When the In2PAs (100) surface (Pmn2_1, orthorhombic) (4.3 Å slab) is calculated with WC (remark: doubtful: it includes the strain energy of another functional's geometry), the specific surface energy is 0.49 J/m^2.
We ran PBEsol on the Si4CGe3 (010) surface (Cm, monoclinic) (7.3 Å slab) (remark: doubtful: it includes the strain energy of another functional's geometry) and found that its specific surface energy is 0.97 J/m^2.
When the CuAl2-type Zr2Fe (101) surface (10.4 Å slab) is calculated with PET-OMat-S (machine-learned potential), the specific surface energy is 1.63 J/m^2.
We ran PET-OMat-S (machine-learned potential) on the (100) surface of RuNiSnSi (Pmn21) (3.7 Å film) and found that its specific surface energy is 1.24 J/m^2.
We ran SevenNet-0 (machine-learned potential) on the GaAlSb2 (11-20) surface (R3m, rhombohedral) (6.5 Å slab) and found that its specific surface energy is 0.40 J/m^2.
When the (001) surface of MoCo2B4 (Immm) (18.6 Å film) is calculated with PW91 (remark: doubtful: it includes the strain energy of another functional's geometry), the specific surface energy is 2.31 J/m^2.
When the Ni (111) surface (Fm-3m, cubic) (4.0 Å slab) is calculated with PW91, the specific surface energy is 1.87 J/m^2. Measurements on Ni (Fm-3m) find a mean surface energy of 1.86 J/m².
We ran rigid-ion Morse (force field) on the (11-20) surface of SrCa3O4 (R-3m) (6.9 Å film) and found that its specific surface energy is 1.31 J/m^2.